Simulation summary

1. PH₃ on mixed Cl/NH-terminated β-Si₃N₄(0001), 6.0 Cl and 6.0 NH per nm², non-dissociative adsorption, θ = 0.67 nm⁻²: r2SCAN+rVV10 adsorption-induced deformation energy of the surface 0.00 eV, E_def(adsorbate) 0.00 eV, interaction energy between the deformed adsorbate and the deformed surface -0.15 eV, nonlocal dispersion contribution to the adsorption energy -0.10 eV, change in zero-point energy upon adsorption 0.02 eV, top harmonic vibrational wavenumber of the adsorbate 2402 1/cm
2. the reaction Ti(N(CH3)2)2Cl2* → Ti(CH3NCH2)(N(CH3)2)Cl2* + H* on Al-terminated Al3Ti(110) precovered with 17.1 H per nm², 1.4 nm² cell: harmonic transition-state theory on r2SCAN+rVV10//rev-vdW-DF2 (remark: the same calculation in rev-vdW-DF2 missed its lab check on clean surfaces' barriers; the barrier may be far too high, as the path may not begin at the reactant's lowest pose; the layer rearranges into a higher form than its reference, and a lower one may exist; the search may have missed a lower arrangement of the layer; the barrier may be too low, as DFT didn't follow the whole path; may be too fast, as any rise to the separated fragments isn't counted) log10 of the reactive uptake coefficient at 300 °C, excluding site blocking by the layer -5.5